## CdZnPt4Sc2 (space group Cmmm)
WC results
remark: doubtful: it includes the strain energy of another functional's geometry
mixing enthalpy with respect to I4/mmm ScPt2Zn and I4/mmm ScPt2Cd: 8.199 meV per atom